[DD-PBE0] an O vacancy holding two H in amorphous In-Zn oxide (In:Zn = 2:1), Fermi level at the conduction band minimum, against ½O2 and ½H2 (remark: a learned potential made the glass; not checked against measurements): SD of E_form over sites (charge state +2) = 0.34 eV, SD of E_form over sites (charge state 0) = 0.31 eV
[HSE06 on r2SCAN geometries] amorphous oxide of Ga and Zn in the atomic ratio 5:1, Ga atom (with a share of the trapped electrons; neighbours O at 1.87, 1.90 and 1.92 Å; nearest metal Ga at 2.47 Å; 3.35 Å from the defect) at interstitial H (charge -1; as a hydroxyl; nearest metals Ga at 2.4 Å, Ga at 2.4 Å, Zn at 2.9 Å, Ga at 2.9 Å and Ga at 3.3 Å) (remark: such values missed their lab check; a learned potential made the glass; metals trap two of the electrons, and in HSE06 such forms are almost never as stable as charge +1): nuclear quadrupole coupling constant C_Q of ⁷¹Ga = 28.4 MHz, quadrupolar asymmetry parameter ηQ = 0.38